compound & case & functional & remark & isotropic ¹⁷⁷Hf hyperfine coupling a [MHz] & axial ¹⁷⁷Hf hyperfine coupling b (A∥ = a + 2b) [MHz] \\
\hline
monoclinic HfO$_2$ & H–N defect pair (H$_{i}$–N$_{i}$), charge +1, spin 1/2, about C1 symmetry, nucleus: Hf with 7 O at 2.07 to 2.29 Å and 1 N at 2.69 Å, 2.69 Å from the atom with the most spin & HSE06 & this charge is never the stable one; the isotropic part lacks core polarization & -6.17 & 0.28 \\